Crystal  Space group  Case  Method  Remark  Result
Al2NiPt  Fm-3m  -  DFT-PBEsol  -  volume 13.1 A^3/atom
Co2MnB4  Immm  -  DFT-r2SCAN  -  volume 7.6 A^3/atom
CaGe2S3  I4/mmm  fixed CaSn2S3 cell  TASK  -  calculated minimum direct band gap 1.343 eV
InGaPAs  Pmm2  -  WC  -  calculated minimum direct band gap 0.194 eV
V5C4N  R-3m  -  DFT-HSE06  -  DOS within ~0.2 eV of E_F 0.478 states/eV per atom
CaNa2Se2  P-3m1  on the lattice of CaAg2Se2  DFT-HSE06  -  calculated E_g 3.78 eV
Au2MgCaSi2  P-3m1  -  DFT-PBEsol  -  DOS within ~0.2 eV of E_F 0.316 states/eV per atom
Ge3Sc2Se3Te3  R3m  (0001)-plane biaxial strain: +2.4%  r2SCAN+rVV10  -  volume 27.3 A^3/atom
CdMg2GeSe4  Cm  -  rev-vdW-DF2  doubtful: the result may have an error that comes from the set-up or the analysis  average first-shell bond length around the Se site 2.769 Å
Ti4N5  I4/m  -  DFT (LDA)  -  DOS within ~0.2 eV of E_F 0.236 states/eV per atom
GaFeY  P4/nmm  (110)-plane biaxial strain: +2%  rSCAN  -  DOS within ~0.2 eV of E_F 0.602 states/eV per atom; E_strain 7.747 meV per atom; avg. in-plane stress (+ = tension) 3.269 GPa
Pt5Eu  P6/mmm  -  DFT-PBEsol  -  near-E_F spin polarization 68.29 %; largest local magnetic moment (spin contribution) 6.388 μB
V5Ge3  P6_3/mcm  (0001)-plane biaxial strain: -3%  DFT-r2SCAN  -  net magnetic moment μ 0.24 μB/atom
CuCo3Ti2  R-3m  -  DFT-r2SCAN  doubtful  volumetric mass density 7.282 g/cm³; mean nearest-neighbour (NN) spacing 2.499 Å; cell parameter a 4.707 Å; c 11.98 Å; average distance from the Ti site to its 16 nearest neighbors 2.828 Å
NbTaCr2C4  R3m  ordered R3m structure with 20% unlike-atom pairs  DFT-PBEsol  -  volume 9.7 A^3/atom
CGeSi3  C2/m  -  DFT-PBEsol  -  heat of formation 0.32 eV per atom
MoTlOF2  Imma  Imma order  PET-OMat-S (machine-learned potential)  doubtful: it relaxed to a cell whose proportions differ from the given one's by over 8%  volume 16.0 A^3/atom
PtFe2  P-3m1  at 5 GPa  optB86b-vdW  -  net magnetic moment μ 1.99 μB/atom
Al6CuPtIr  P4mm  -  DFT-HSE06  doubtful: it includes the strain energy of another functional's geometry  heat of formation -0.54 eV per atom
MoVSnS6  P3m1  -  rev-vdW-DF2  -  DOS within ~0.2 eV of E_F 0.326 states/eV per atom; near-E_F spin polarization 39.52 %; largest local magnetic moment (spin contribution) 1.075 μB
C14H9I  Pnma  at 6 GPa  r2SCAN+D3(BJ)  -  calculated E_g 2.22 eV
GeAs4STe6  P-3m1  (0001)-plane biaxial strain: +1%  DFT (LDA)  -  calculated minimum direct band gap 0.377 eV
InFe6Sb  P4/mmm  (001)-plane biaxial strain: +2.4%  DFT-r2SCAN  -  DOS within ~0.2 eV of E_F 0.417 states/eV per atom; near-E_F spin polarization -25.06 %; largest local magnetic moment (spin contribution) 2.876 μB; orbital moment m_orb of the most strongly magnetic element 0.060 μB; E_strain 6.546 meV per atom; avg. in-plane stress (+ = tension) 2.685 GPa
GaAgMgSe3  Cm  -  DFT-r2SCAN  -  cell parameter a 13.75 Å; lattice parameter b 4.076 Å; c 6.024 Å; volumetric mass density 4.786 g/cm³; mean nearest-neighbour (NN) spacing 2.465 Å; conventional unit cell angle β 115.6 degrees
Pd8Pt4TaZr3  I4/mmm  -  DFT-PBEsol  -  DOS within ~0.4 eV of E_F 0.781 states/eV per atom
Zn2Au2Ba3P4  P-3m1  -3% (0001) biaxial strain, out-of-plane dimension fixed  DFT-PBEsol  -  DOS within ~0.4 eV of E_F 0.218 states/eV per atom; avg. in-plane stress (+ = tension) -5.634 GPa
C22H18N2O2S4  P21/c  -  HSE06+D3(BJ)  -  calculated E_g 2.11 eV
Be2Zn3S5  R3m  -  DFT-HSE06  -  volume 17.7 A^3/atom
CsRb2CdF5  Immm  -2.25% biaxial strain in the (100) plane, other dimensions held  DFT-HSE06  -  calculated minimum direct band gap 6.546 eV; E_strain 6.696 meV per atom; avg. in-plane stress (+ = tension) -2.068 GPa
MgMnRu4Ga2  P4/mmm  P4/mmm order with 33% unlike pairs  OFR2  doubtful: it includes the strain energy of another functional's geometry  ΔE relative to the P4/mmm ordered structure (100% unlike pairs) 44.89 meV per atom
Mn2CuO4  Fd-3m  up-up-down-down spin configuration  AM05  -  net magnetic moment μ 0.00 μB/atom
Ag3AsS4  Pmn2_1  (100)-plane biaxial strain: +2%  DFT-r2SCAN  -  reciprocal of the direction-averaged inverse hole effective mass 0.910 m₀; E_strain 4.240 meV per atom; avg. in-plane stress (+ = tension) 1.533 GPa